Calculated properties

α-cristobalite SiO$_{2}$(101) with a single-silanol density of 4.9 nm⁻², reaction O-GaMe2* + tBuOH → O-GaMe(OtBu)* + CH4 (co-reactant's ligand exchange; following O-H* + GaMe3 → O-GaMe2* + CH4; the grafted Ga is bonded to one O and one OH of the surface), calculated in a cell of 1.63 square nanometers by transition-state theory on rev-vdW-DF2//r2SCAN+rVV10 (remark: r2SCAN+rVV10 missed its lab check on barriers) → log10 k for the surface reaction of the adsorbed reactant (k in s⁻¹, 100 °C) -0.3, log10 k for the surface reaction of the adsorbed reactant (k in s⁻¹, 200 °C) 2.4, log10 k for the surface reaction of the adsorbed reactant (k in s⁻¹, 300 °C) 4.2, log10 k for the surface reaction of the adsorbed reactant (k in s⁻¹, 400 °C) 5.5
β-Si3N4(0001) with 6.0 F and 6.0 NH per nm², etch step (*N)SiF3 + Cl(g) → *N• + SiClF3(g) (Cl• breaking the last Si-N back bond, from the Si side; once the site has reacted with 2 HF), 1.50 nm² cell by transition-state theory on RPBE//r2SCAN+rVV10 (remark: r2SCAN+rVV10 missed its lab check on barriers; semilocal DFT tends to lower or remove radicals' barriers) → log10 k (k in s⁻¹) at 25 °C, starting from the adsorbed state 6.9, log10 k (k in s⁻¹) at 250 °C, starting from the adsorbed state 9.2
slab of Ge(111) whose top-layer atoms are each capped with one H, etch step (*Ge)3Ge(OH) + H2O(g) + NH3(g) → (*Ge)2Ge(OH)2 + *GeH + NH3(g) (H2O breaking the Ge-Ge back bond, with NH3 as the proton's relay), computational cell spanning 1.25 nm² in the surface plane by transition-state theory on rev-vdW-DF2//r2SCAN+rVV10 (remark: r2SCAN+rVV10 missed its lab check on barriers) → log₁₀ of the surface reaction rate constant k (s⁻¹) from the adsorbed state at 25 °C -26.8, log₁₀ of the surface reaction rate constant k (s⁻¹) from the adsorbed state at 250 °C -10.5, log₁₀ of the surface reaction rate constant k (s⁻¹) from the adsorbed state at 600 °C -1.7